## Cu10Al6TiTe16 (I-43m)
a learned potential, on slabs that it relaxed and DFT didn't results
area-weighted surface energy of the Wulff shape (MLIP-relaxed slabs, no DFT relaxation): 0.52 J/m²
Wulff area fraction of the main facet family from slabs relaxed with a machine-learning potential but not with DFT: 100 %
equilibrium crystal shape (ECS) flatness (slabs relaxed by ML potential, not DFT): 1
equilibrium morphology elongation (slabs optimised with an ML potential, not with DFT): 1
sphericity of the equilibrium crystal shape from slabs relaxed with a machine-learning potential rather than DFT: 0.90

## CsInAs (Immm, orthorhombic)
a learned potential, on slabs that it relaxed and DFT didn't results
area-weighted surface energy of the Wulff shape (MLIP-relaxed slabs, no DFT relaxation): 0.32 J/m²
Wulff area fraction of the main facet family from slabs relaxed with a machine-learning potential but not with DFT: 40 %
equilibrium crystal shape (ECS) flatness (slabs relaxed by ML potential, not DFT): 1.63
equilibrium morphology elongation (slabs optimised with an ML potential, not with DFT): 1.33
sphericity of the equilibrium crystal shape from slabs relaxed with a machine-learning potential rather than DFT: 0.86

## Ca₂MnAsN (P4/mmm, tetragonal)
a learned potential, on slabs that it relaxed and DFT didn't results
area-weighted surface energy of the Wulff shape (MLIP-relaxed slabs, no DFT relaxation): 1.03 J/m²
Wulff area fraction of the main facet family from slabs relaxed with a machine-learning potential but not with DFT: 43 %
equilibrium crystal shape (ECS) flatness (slabs relaxed by ML potential, not DFT): 1
equilibrium morphology elongation (slabs optimised with an ML potential, not with DFT): 1.11
sphericity of the equilibrium crystal shape from slabs relaxed with a machine-learning potential rather than DFT: 0.93

## orthorhombic LuAP
a learned potential, on slabs that it relaxed and DFT didn't results
area-weighted surface energy of the Wulff shape (MLIP-relaxed slabs, no DFT relaxation): 1.93 J/m²
Wulff area fraction of the main facet family from slabs relaxed with a machine-learning potential but not with DFT: 51 %
equilibrium crystal shape (ECS) flatness (slabs relaxed by ML potential, not DFT): 1.04
equilibrium morphology elongation (slabs optimised with an ML potential, not with DFT): 1.04
sphericity of the equilibrium crystal shape from slabs relaxed with a machine-learning potential rather than DFT: 0.94

## Cu₄Be₃Sn (P4/nmm, tetragonal)
a learned potential, on slabs that it relaxed and DFT didn't results
area-weighted surface energy of the Wulff shape (MLIP-relaxed slabs, no DFT relaxation): 1.14 J/m²
Wulff area fraction of the main facet family from slabs relaxed with a machine-learning potential but not with DFT: 49 %
equilibrium crystal shape (ECS) flatness (slabs relaxed by ML potential, not DFT): 2.15
equilibrium morphology elongation (slabs optimised with an ML potential, not with DFT): 1
sphericity of the equilibrium crystal shape from slabs relaxed with a machine-learning potential rather than DFT: 0.83

## Li2CoNiAl4 (P4/mmm), face: (0 0 1)
a learned potential, on slabs that it relaxed and DFT didn't results
area-weighted surface energy of the Wulff shape (MLIP-relaxed slabs, no DFT relaxation): 1.35 J/m²
Wulff area fraction of the main facet family from slabs relaxed with a machine-learning potential but not with DFT: 37 %
equilibrium crystal shape (ECS) flatness (slabs relaxed by ML potential, not DFT): 1.19
equilibrium morphology elongation (slabs optimised with an ML potential, not with DFT): 1
sphericity of the equilibrium crystal shape from slabs relaxed with a machine-learning potential rather than DFT: 0.92
area fraction of {001} facets in the Wulff shape (MLIP-relaxed slabs, no DFT relaxation): 17 %

## Ni9Be3Si4 (P4/mmm)
a learned potential, on slabs that it relaxed and DFT didn't results
area-weighted surface energy of the Wulff shape (MLIP-relaxed slabs, no DFT relaxation): 2.09 J/m²
Wulff area fraction of the main facet family from slabs relaxed with a machine-learning potential but not with DFT: 62 %
equilibrium crystal shape (ECS) flatness (slabs relaxed by ML potential, not DFT): 1.04
equilibrium morphology elongation (slabs optimised with an ML potential, not with DFT): 1
sphericity of the equilibrium crystal shape from slabs relaxed with a machine-learning potential rather than DFT: 0.93

## RbInO2 (C2/c)
a learned potential, on slabs that it relaxed and DFT didn't results
area-weighted surface energy of the Wulff shape (MLIP-relaxed slabs, no DFT relaxation): 0.29 J/m²
Wulff area fraction of the main facet family from slabs relaxed with a machine-learning potential but not with DFT: 63 %
equilibrium crystal shape (ECS) flatness (slabs relaxed by ML potential, not DFT): 1.27
equilibrium morphology elongation (slabs optimised with an ML potential, not with DFT): 2.51
sphericity of the equilibrium crystal shape from slabs relaxed with a machine-learning potential rather than DFT: 0.79

## Cu₃NbO₄ (I23, cubic)
a learned potential, on slabs that it relaxed and DFT didn't results
area-weighted surface energy of the Wulff shape (MLIP-relaxed slabs, no DFT relaxation): 0.47 J/m²
Wulff area fraction of the main facet family from slabs relaxed with a machine-learning potential but not with DFT: 100 %
equilibrium crystal shape (ECS) flatness (slabs relaxed by ML potential, not DFT): 1
equilibrium morphology elongation (slabs optimised with an ML potential, not with DFT): 1
sphericity of the equilibrium crystal shape from slabs relaxed with a machine-learning potential rather than DFT: 0.81

## Bi₃Ga₅O₁₂ (Ia3̄d, cubic)
a learned potential, on slabs that it relaxed and DFT didn't results
area-weighted surface energy of the Wulff shape (MLIP-relaxed slabs, no DFT relaxation): 1.24 J/m²
Wulff area fraction of the main facet family from slabs relaxed with a machine-learning potential but not with DFT: 37 %
equilibrium crystal shape (ECS) flatness (slabs relaxed by ML potential, not DFT): 1
equilibrium morphology elongation (slabs optimised with an ML potential, not with DFT): 1
sphericity of the equilibrium crystal shape from slabs relaxed with a machine-learning potential rather than DFT: 0.97

## Fe₄Co₂GaSb₂ (Cmcm, orthorhombic)
a learned potential, on slabs that it relaxed and DFT didn't results
area-weighted surface energy of the Wulff shape (MLIP-relaxed slabs, no DFT relaxation): 1.24 J/m²
Wulff area fraction of the main facet family from slabs relaxed with a machine-learning potential but not with DFT: 41 %
equilibrium crystal shape (ECS) flatness (slabs relaxed by ML potential, not DFT): 1.03
equilibrium morphology elongation (slabs optimised with an ML potential, not with DFT): 1.47
sphericity of the equilibrium crystal shape from slabs relaxed with a machine-learning potential rather than DFT: 0.92

## Ag₁₂Te (P4/nmm, tetragonal)
a learned potential, on slabs that it relaxed and DFT didn't results
area-weighted surface energy of the Wulff shape (MLIP-relaxed slabs, no DFT relaxation): 0.90 J/m²
Wulff area fraction of the main facet family from slabs relaxed with a machine-learning potential but not with DFT: 32 %
equilibrium crystal shape (ECS) flatness (slabs relaxed by ML potential, not DFT): 1.58
equilibrium morphology elongation (slabs optimised with an ML potential, not with DFT): 1
sphericity of the equilibrium crystal shape from slabs relaxed with a machine-learning potential rather than DFT: 0.92

## Be₂B₂O₅ (C2/c, monoclinic)
a learned potential, on slabs that it relaxed and DFT didn't results
area-weighted surface energy of the Wulff shape (MLIP-relaxed slabs, no DFT relaxation): 0.65 J/m²
Wulff area fraction of the main facet family from slabs relaxed with a machine-learning potential but not with DFT: 53 %
equilibrium crystal shape (ECS) flatness (slabs relaxed by ML potential, not DFT): 2.21
equilibrium morphology elongation (slabs optimised with an ML potential, not with DFT): 1.21
sphericity of the equilibrium crystal shape from slabs relaxed with a machine-learning potential rather than DFT: 0.77

## InSiO3 (C2/c)
a learned potential, on slabs that it relaxed and DFT didn't results
area-weighted surface energy of the Wulff shape (MLIP-relaxed slabs, no DFT relaxation): 0.57 J/m²
Wulff area fraction of the main facet family from slabs relaxed with a machine-learning potential but not with DFT: 43 %
equilibrium crystal shape (ECS) flatness (slabs relaxed by ML potential, not DFT): 1.05
equilibrium morphology elongation (slabs optimised with an ML potential, not with DFT): 1.16
sphericity of the equilibrium crystal shape from slabs relaxed with a machine-learning potential rather than DFT: 0.89

## BaNd₂Co₂Si₂ (I4/mmm, tetragonal)
a learned potential, on slabs that it relaxed and DFT didn't results
area-weighted surface energy of the Wulff shape (MLIP-relaxed slabs, no DFT relaxation): 0.86 J/m²
Wulff area fraction of the main facet family from slabs relaxed with a machine-learning potential but not with DFT: 45 %
equilibrium crystal shape (ECS) flatness (slabs relaxed by ML potential, not DFT): 2.08
equilibrium morphology elongation (slabs optimised with an ML potential, not with DFT): 1
sphericity of the equilibrium crystal shape from slabs relaxed with a machine-learning potential rather than DFT: 0.85

## KCo₂O₄ (Pmmn, orthorhombic)
a learned potential, on slabs that it relaxed and DFT didn't results
area-weighted surface energy of the Wulff shape (MLIP-relaxed slabs, no DFT relaxation): 0.94 J/m²
Wulff area fraction of the main facet family from slabs relaxed with a machine-learning potential but not with DFT: 42 %
equilibrium crystal shape (ECS) flatness (slabs relaxed by ML potential, not DFT): 1.57
equilibrium morphology elongation (slabs optimised with an ML potential, not with DFT): 1.05
sphericity of the equilibrium crystal shape from slabs relaxed with a machine-learning potential rather than DFT: 0.86